Computed values

vapor-phase oxidative addition (OA) step CoCl2 + HI → CoHCl2I | ωB97X-D3(BJ) (remark: spin-contaminated; a species has a lower, rearranged form) | product I-H distance for the bond that was broken 3.73 Å | residual I···H Mayer bond order in the product after cleavage of that bond 0.00 | length of the new cobalt–iodine bond in the reaction product 2.61 Å | Mayer bond order (MBO) of the newly formed Co–I bond in the product 0.58 | length of the new cobalt–hydrogen bond in the reaction product 1.46 Å | Mayer bond order (MBO) of the newly formed Co–H bond in the product 0.82